DFT (PBEsol) predicts that Hf₄AuGa intermetallic [I422] (remark: doubtful) has an intrinsic resistivity at 300 K of 101.4 micro-ohm cm. As measured, Nb0.5Zr0.5 (alloy, Im-3m) has a resistivity of 63 μΩ cm (polycrystal, 273 K, alloy wire). DFT (PBEsol) predicts that ZrNb [P4/nmm] has an intrinsic resistivity at 300 K of 41.5 micro-ohm cm. DFT (r2SCAN) predicts that IrAgCu₂ intermetallic [Pmm2] has an intrinsic resistivity at 300 K of 22.2 micro-ohm cm. DFT (PBEsol) gives SrScGa intermetallic [P4/nmm] (lattice fixed to that of SrScSn) (remark: doubtful) an intrinsic resistivity at 300 K of 109.1 micro-ohm cm. DFT (r2SCAN) gives the titanium niobium tin carbide TiNbSnC [P6₃mc] an intrinsic resistivity at 300 K of 27.0 micro-ohm cm. DFT (PBEsol) gives Mg3PdZn2 [P4/mmm] an intrinsic resistivity at 300 K of 7.9 micro-ohm cm. When unstrained Mo (Im-3m) is measured, the resistivity is 5.2 μΩ cm (bulk). DFT (PBEsol) predicts that Mo [Im-3m] (+1.5% uniaxial strain along [001]) has an intrinsic resistivity at 300 K of 5.5 micro-ohm cm. DFT (PBEsol) predicts that Hf₄CN [I-4m2] has an intrinsic resistivity at 300 K of 25.0 micro-ohm cm. DFT (r2SCAN) gives TiTa2W5 [I4/mmm] an intrinsic resistivity at 300 K of 9.6 micro-ohm cm. DFT (r2SCAN) gives the strontium palladium phosphide SrPdP [P6₃/mmc] an intrinsic resistivity at 300 K of 26.9 micro-ohm cm. DFT (PBEsol) predicts that Heusler InPd₂Y has an intrinsic resistivity at 300 K of 23.1 micro-ohm cm. DFT (PBEsol) gives Ni₆GeSi₂ [P-62m] an intrinsic resistivity at 300 K of 13.7 micro-ohm cm. DFT (PBEsol) gives Ti₃VC₂Ga₂ [P3m1] an intrinsic resistivity at 300 K of 28.9 micro-ohm cm. DFT (PBEsol) predicts that the gold tin antimonide Au₆SnSb [Fm-3m] has an intrinsic resistivity at 300 K of 23.7 micro-ohm cm. DFT (PBEsol) gives TiTaNbAl₉ intermetallic [Fmm2] an intrinsic resistivity at 300 K of 22.1 micro-ohm cm. DFT (PBEsol) predicts that Lu₄CS₃ [I4/mmm] (lattice fixed to that of Sc₄CS₃) has an intrinsic resistivity at 300 K of 13.7 micro-ohm cm.